Calculated properties

[r2SCAN] MnSiN₂ (Pna2₁): rms displacement at 298 K (Mn, a) = 0.075 Å, rms displacement at 298 K (Mn, b) = 0.069 Å, rms displacement at 298 K (Mn, c) = 0.073 Å, rms displacement at 298 K (Si, a) = 0.055 Å, rms displacement at 298 K (Si, b) = 0.055 Å, rms displacement at 298 K (Si, c) = 0.055 Å
[r²SCAN+U] BiFeSbO₆ (P3̄): rms displacement at 298 K (O, c) = 0.085 Å, rms displacement at 298 K (O, perpendicular to c) = 0.076 Å
[r2SCAN] CdPt₃O₆ (Cmmm): rms displacement at 298 K (Cd, a) = 0.085 Å, rms displacement at 298 K (Cd, b) = 0.066 Å, rms displacement at 298 K (Cd, c) = 0.071 Å, rms displacement at 298 K (Pt, a) = 0.048 Å, rms displacement at 298 K (Pt, b) = 0.050 Å, rms displacement at 298 K (Pt, c) = 0.053 Å
[r²SCAN+rVV10] MgIn₂S₄ (I4̄2m): rms displacement at 298 K (Mg, c) = 0.110 Å, rms displacement at 298 K (Mg, perpendicular to c) = 0.129 Å, rms displacement at 298 K (In, c) = 0.123 Å, rms displacement at 298 K (In, perpendicular to c) = 0.107 Å, rms displacement at 298 K (S, c) = 0.114 Å, rms displacement at 298 K (S, perpendicular to c) = 0.116 Å
[r2SCAN] YNiAl2 (Cmcm): rms displacement at 298 K (Y, a) = 0.083 Å, rms displacement at 298 K (Y, b) = 0.072 Å, rms displacement at 298 K (Y, c) = 0.077 Å, rms displacement at 298 K (Ni, a) = 0.068 Å, rms displacement at 298 K (Ni, b) = 0.081 Å, rms displacement at 298 K (Ni, c) = 0.072 Å
[r2SCAN] RbZnBe₃F₉ (P6̄c2): rms displacement at 298 K (F, c) = 0.157 Å, rms displacement at 298 K (F, perpendicular to c) = 0.134 Å
[r²SCAN+rVV10] Ba₂ZnHfS₅ (Cmc2₁): rms displacement at 298 K (Ba, a) = 0.087 Å, rms displacement at 298 K (Ba, b) = 0.107 Å, rms displacement at 298 K (Ba, c) = 0.112 Å, rms displacement at 298 K (Zn, a) = 0.105 Å, rms displacement at 298 K (Zn, b) = 0.137 Å, rms displacement at 298 K (Zn, c) = 0.119 Å
[r2SCAN] BaS₄O₁₃ (C2/c): rms displacement at 298 K (O, a) = 0.153 Å, rms displacement at 298 K (O, b) = 0.161 Å, rms displacement at 298 K (O, c) = 0.169 Å
[r2SCAN] BaSr₂Ca₂F₁₀ (I4/mmm): rms displacement at 298 K (F, c) = 0.101 Å, rms displacement at 298 K (F, perpendicular to c) = 0.104 Å
[r2SCAN] Ga₂(SeO₃)₃ (P6₃/m): rms displacement at 298 K (Ga, c) = 0.067 Å, rms displacement at 298 K (Ga, perpendicular to c) = 0.105 Å, rms displacement at 298 K (Se, c) = 0.083 Å, rms displacement at 298 K (Se, perpendicular to c) = 0.101 Å, rms displacement at 298 K (O, c) = 0.092 Å, rms displacement at 298 K (O, perpendicular to c) = 0.116 Å
[r2SCAN] monoclinic Lu₂O₃: rms displacement at 298 K (Lu, a) = 0.070 Å, rms displacement at 298 K (Lu, b) = 0.060 Å, rms displacement at 298 K (Lu, c) = 0.066 Å, rms displacement at 298 K (O, a) = 0.084 Å, rms displacement at 298 K (O, b) = 0.074 Å, rms displacement at 298 K (O, c) = 0.077 Å
[r2SCAN] topaz-type Al₂GeO₄F₂: rms displacement at 298 K (Al, a) = 0.058 Å, rms displacement at 298 K (Al, b) = 0.057 Å, rms displacement at 298 K (Al, c) = 0.061 Å, rms displacement at 298 K (Ge, a) = 0.052 Å, rms displacement at 298 K (Ge, b) = 0.052 Å, rms displacement at 298 K (Ge, c) = 0.052 Å
[r²SCAN+U] MgMnInO₄ (P4₁22): rms displacement at 298 K (O, c) = 0.080 Å, rms displacement at 298 K (O, perpendicular to c) = 0.074 Å
[r²SCAN+U] MnTeO3 (Pnma): rms displacement at 298 K (O, a) = 0.097 Å, rms displacement at 298 K (O, b) = 0.093 Å, rms displacement at 298 K (O, c) = 0.091 Å
[r²SCAN+U] RbAg₂FeV₂O₈ (P3̄): rms displacement at 298 K (Rb, c) = 0.102 Å, rms displacement at 298 K (Rb, perpendicular to c) = 0.128 Å, rms displacement at 298 K (Ag, c) = 0.135 Å, rms displacement at 298 K (Ag, perpendicular to c) = 0.110 Å, rms displacement at 298 K (Fe, c) = 0.088 Å, rms displacement at 298 K (Fe, perpendicular to c) = 0.075 Å
[r²SCAN+rVV10] TlRe₃Se₄Cl₂ (P1̄): rms displacement at 298 K (Se, a) = 0.092 Å, rms displacement at 298 K (Se, b) = 0.101 Å, rms displacement at 298 K (Se, c) = 0.103 Å, rms displacement at 298 K (Cl, a) = 0.150 Å, rms displacement at 298 K (Cl, b) = 0.137 Å, rms displacement at 298 K (Cl, c) = 0.111 Å